Simulation summary

crystal  symmetry  system  theory  remark  result
(11-20) FeNi surface  P-6m2  d_slab = 8.8 Å  PET-OMat-S (machine-learned potential)  -  surface energy per unit area 2.3 J m⁻²
LiAuSn  -  (10-10) slab, film thickness ~8 Å  RPBE  -  workfunction 4.4 eV
rocksalt YN  Fm-3m  -  PBE  -  G_VRH 121.0 GPa; VRH Young's modulus 289.8 GPa; C11 314.6 GPa; C12 82.03 GPa; C44 124.3 GPa; Hill-averaged Poisson ratio 0.197
LaEuVPO8  I-4m2  -  PET-OMat-S (machine-learned potential)  -  G_VRH 34.33 GPa; VRH Young's modulus 92.03 GPa; C11 167.4 GPa; C12 25.38 GPa; C13 63.46 GPa; C33 263.2 GPa
Hf2Ti3N5  C2/m  Zr_Hf center, 16.7% Zr-doped  PBEsol  -  N(E) within ~0.4 eV of EF 0.382 states/eV per atom
ZrSe3  P2_1/m  V_Zr (q = 0) center, 32-atom cell, Se-rich growth conditions  PET-OMAD-S (machine-learned potential)  doubtful: it includes the strain energy of another functional's geometry  formation energy E_f 2.1 eV
(11-20) In2AlSb2As surface  P3m1  d_slab = 8.9 Å  PBE+D3  -  electron affinity χ 3.9 eV
(001) TiGeSi surface  C2/c  d_slab = 6.5 Å  vdW-DF2  -  calculated energy band gap 0.0 eV